Simulation summary

Li4CuI5 (#160) / r2SCAN+SOC / energy separation of the spin-split valence bands 0.00 meV / spin-splitting energy ΔE (CB) 0.00 meV / conduction-band spin-splitting constant α 0.08 eV Å
CsNaPH (#156) / r2SCAN+SOC / energy separation of the spin-split valence bands 0.00 meV / spin-splitting energy ΔE (CB) 0.00 meV
(H3O)2H2P2O6 (#56) / r2SCAN+SOC / energy separation of the spin-split valence bands 0.00 meV / VB spin-splitting coefficient α 0.00 eV Å / spin-splitting energy ΔE (CB) 0.00 meV / conduction-band spin-splitting constant α 0.00 eV Å
Bi2CuSbS5 (#36) / r2SCAN+SOC / energy separation of the spin-split valence bands 0.00 meV / VB spin-splitting coefficient α 0.20 eV Å / spin-splitting energy ΔE (CB) 200 meV / conduction-band spin-splitting constant α 1.1 eV Å
CsBiBeCl6 (#143) / r2SCAN+SOC / energy separation of the spin-split valence bands 31 meV / spin-splitting energy ΔE (CB) 310 meV
Ba3NbAs3O (#62) / r2SCAN+SOC / energy separation of the spin-split valence bands 0.00 meV / VB spin-splitting coefficient α 0.00 eV Å / spin-splitting energy ΔE (CB) 0.00 meV / conduction-band spin-splitting constant α 0.00 eV Å
NaCl5 (Cm) / r2SCAN+SOC / energy separation of the spin-split valence bands 0.00 meV / spin-splitting energy ΔE (CB) 0.00 meV
Ca2Mg5Si8O22(OH)2 (C2/m) / r2SCAN+SOC / energy separation of the spin-split valence bands 0.00 meV / VB spin-splitting coefficient α 0.00 eV Å / spin-splitting energy ΔE (CB) 0.00 meV / conduction-band spin-splitting constant α 0.00 eV Å
Hf2ON2 (#1) / r2SCAN+SOC / energy separation of the spin-split valence bands 25 meV / spin-splitting energy ΔE (CB) 0.00 meV / conduction-band spin-splitting constant α 0.05 eV Å
Y2GeO4(CO3) (#2) / r2SCAN+SOC / energy separation of the spin-split valence bands 0.00 meV / VB spin-splitting coefficient α 0.00 eV Å / spin-splitting energy ΔE (CB) 0.00 meV / conduction-band spin-splitting constant α 0.00 eV Å
C9H10ClNO5S (P-1) / r2SCAN+SOC / energy separation of the spin-split valence bands 0.00 meV / VB spin-splitting coefficient α 0.00 eV Å / spin-splitting energy ΔE (CB) 0.00 meV / conduction-band spin-splitting constant α 0.00 eV Å
Fr4HgP2 (#166) / r2SCAN+SOC / energy separation of the spin-split valence bands 0.00 meV / VB spin-splitting coefficient α 0.00 eV Å / spin-splitting energy ΔE (CB) 0.00 meV / conduction-band spin-splitting constant α 0.00 eV Å
C12H38B4N2O6 (P-1) / r2SCAN+SOC / energy separation of the spin-split valence bands 0.00 meV / VB spin-splitting coefficient α 0.00 eV Å / spin-splitting energy ΔE (CB) 0.00 meV / conduction-band spin-splitting constant α 0.00 eV Å
C8H16HgN6S2 (#15) / r2SCAN+SOC / energy separation of the spin-split valence bands 0.00 meV / VB spin-splitting coefficient α 0.00 eV Å / spin-splitting energy ΔE (CB) 0.00 meV / conduction-band spin-splitting constant α 0.00 eV Å
La2Cl3 (#12) / r2SCAN+SOC / energy separation of the spin-split valence bands 0.00 meV / VB spin-splitting coefficient α 0.00 eV Å / spin-splitting energy ΔE (CB) 0.00 meV / conduction-band spin-splitting constant α 0.00 eV Å
FeSbSe (#14) / r2SCAN+SOC / energy separation of the spin-split valence bands 0.00 meV / VB spin-splitting coefficient α 0.00 eV Å / spin-splitting energy ΔE (CB) 0.00 meV / conduction-band spin-splitting constant α 0.00 eV Å